Simulation summary

Task: estimate the DFT (r2SCAN) result for SnZn3Te4 (P4/mmm) (at a pressure of 4 GPa).
Answer: calculated band gap Eg 0.00 eV

Q: What does DFT-PBE give for MnNiSe2 (P-3m1) (at a pressure of 2.5 GPa)?
A: The total magnetic moment per atom is 0.77 μB per atom.

Task: estimate the r2SCAN+D3(BJ)-ATM result for In6PAs5 (P3m1) (biaxial ε∥ = -2.4%, (0001) plane).
Answer: strain energy Es 13.44 meV/atom and mean in-plane stress (negative in compression) -3.333 GPa

Q: What does PBEsol+SOC give for Na2PdC2 (P-3m1)?
A: The me* is 0.21 m₀.